{"formula": "SOCl2 adsorbed on β-Si3N4(0001) with 6.0 NH2 and 6.0 NH per nm²", "case": "coverage 0.67 per nm², intact", "xc": "r²SCAN+rVV10", "deformation energy of the surface [eV]": 0.04, "deformation energy of the adsorbate [eV]": 0.06, "interaction energy of the deformed adsorbate and surface [eV]": -0.92, "nonlocal dispersion term of the adsorption energy [eV]": -0.32, "zero-point energy change on adsorption [eV]": 0.02, "highest harmonic wavenumber of the adsorbate [cm-1]": 1248}
{"formula": "EtSH adsorbed on bare monoclinic HfO2(001)", "case": "adsorbed without dissociation, 0.95/nm²", "xc": "r²SCAN+rVV10", "remark": "the surface is metastable, as it has a lower form; at best metastable, as a reacted form is lower in r2SCAN+rVV10", "deformation energy of the surface [eV]": 0.19, "deformation energy of the adsorbate [eV]": 0.05, "interaction energy of the deformed adsorbate and surface [eV]": -1.52, "nonlocal dispersion term of the adsorption energy [eV]": -0.31}